Simulation summary

- ferroelectric TaLiO3, Pt_i: HSE (remark: the guest may have taken a host atom's site) shortest Pt–O bond length, q = +6 1.90 Å, shortest Pt–O bond length, q = +5 1.92 Å, shortest Pt–O bond length, q = +4 1.99 Å, shortest Pt–O bond length, q = +2 2.03 Å
- interstitial W in a-C:H (36 at.% H), charge state q = 0, arithmetic mean over cells: r²SCAN (remark: not checked against measurements; the glass is a bond-switching model; an electronic state is unsure; a lower path may be missing; the glass settles at the lowest site, which raises the barrier) migration barrier over 10 Å from the lowest-energy site 4.61 eV
- splitting of Si(OH)3-OH at its Si-O bond by HF2⁻ dissolved in water, associative attack at 1 molar etchant, with 4 more water molecules included explicitly: DLPNO-CCSD(T)/CBS//B3LYP-D4 plus ωB97M-V/SMD solvation (remark: this method missed its lab check) Gibbs free energy barrier at 25 °C (largest rise from the reactants or any preceding minimum) 56.1 kJ/mol, log10(k_Eyring/s⁻¹) per bond at 25 °C with 1 mol/L etchant 3.0
- rutile SnO2 (space group P42/mnm), Cd on Sn's site, charge +1, spin 3/2, about C1 symmetry, nucleus: Sn with 6 O at 1.99 to 2.12 Å, 2.12 Å from the atom with the most spin: DD-PBE0 on HSE06 geometries net unpaired spin inside the atomic Voronoi polyhedron -0.006 electrons
- antipolar orthorhombic (Pbca) ZrO2 co-doped with 6.25 cat.% Sr and 12.5 cat.% Ta, fully relaxed, single Zr26Ta4Sr2O64 SQS: HSE06 on r2SCAN+rVV10 geometries (remark: not checked against measurements) energy above the polar orthorhombic phase (Pca2_1) -1.1 meV per formula unit
- magnesium-doped GaAlAs2 (P-4m2) with [Mg_Al] = 1.4×10²¹ cm⁻³ (12.5% of that sublattice), non-SOC calculation, ordered alloy host at its undoped r2SCAN lattice constants, periodic neutral impurity array: r²SCAN (remark: the same calculation in HSE06 missed its lab check) Drude optical mass parallel to c for the rigid valence bands of the undoped host with the same number of holes 0.510 m_e, m*_opt ⊥ c (rigid-band model of the undoped host at the same hole density) 0.510 m_e
- HfO2 (space group Pca21, #29), nearest-neighbor La_Hf–F_O pair, charge -1, spin 1/2, on the O site with 3 Hf at a mean 2.10 Å, about C1 symmetry, nucleus: Hf with 7 O at 2.03 to 2.26 Å, 5.74 Å from the atom with the most spin: r2SCAN on HSE06 geometries (remark: hardly checked against measurements for such a metal; this charge is never the stable one; the electron may be partly the host's own; the orbital term is left out, and may be large; the isotropic part lacks core polarization) isotropic hyperfine coupling constant of ¹⁷⁷Hf 14.6 MHz, ¹⁷⁷Hf anisotropic hyperfine parameter b (A∥ = a + 2b) 0.38 MHz
- α-cristobalite SiO2(101) with 4.9 single silanols per nm², band of the O-H stretch of OH bonded to Ru and Si (one mode per cell) at the reacting site before the step O-Ru(EtCp)* + N2H4 → O-Ru(NHNH2)* + EtCpH (earlier: Ru(EtCp)(dmpd) binds at O-H and loses dmpd as Hdmpd; dmpd = 2,4-dimethylpentadienyl), 1.6 nm² cell: r2SCAN+rVV10 (remark: such values missed their lab check in r2SCAN+rVV10) harmonic wavenumber 3789 cm^-1, anharmonic wavenumber estimated from a Morse potential 3604 cm^-1, harmonic wavenumber with deuterium substituted for hydrogen 2758 cm^-1
- NbSi2 (space group P6222, #180), freestanding (10-10) thin film (t = 1.62 nm), 23 atomic planes thick, silicon outermost on each side, initially 0.66 Å from the silicon plane beneath, conduction along [1-210] at 300 K: RPBE on rescaled r2SCAN geometries (remark: not checked against measurements) ballistic conductance normalised to width 4.88 G₀/nm, G_ballistic/A 0.232 ×10¹⁵ S/m², Sharvin conductance per unit area relative to the bulk value 0.655, ratio of electrical conductivity to that of the bulk for a common constant relaxation time 0.389
- cation-deficient wurtzite ZnO with 2.08% of cation sites vacant to compensate Sn on 2.08% of cation sites, fully relaxed, single Zn46SnO48 SQS: r²SCAN (remark: not checked against measurements) cell length a 3.249 Å, lattice constant c 5.199 Å
- Sb-doped Si3Ge (P-4m2, 1.56% of Ge sites substituted, 1.9×10²⁰ cm⁻³), non-SOC calculation, ordered alloy host at its undoped r2SCAN lattice constants, periodic neutral impurity array: TASK on r2SCAN geometries (remark: not checked against measurements) dopant-induced VB edge shift (host-core reference) -0.010 eV, unfolded weight at the valence band edge Ev 99 %, Sb character of the VBM 0.5 %, doping-induced conduction band edge shift (aligned at the host cores) -0.052 eV, spectral weight retained by the conduction band edge 99 %, antimony character of the conduction band edge 2.1 %
- CHNH2 adsorbed on Si-terminated Mo5Si3(110): rev-vdW-DF2 nearest surface Si distance from adsorbate C 1.93 Å, nearest surface Mo distance from adsorbate N 2.29 Å, C-H bond length of the adsorbed species 1.10 Å, C-N bond length of the adsorbed species 1.49 Å, N-H bond length of the adsorbed species 1.03 Å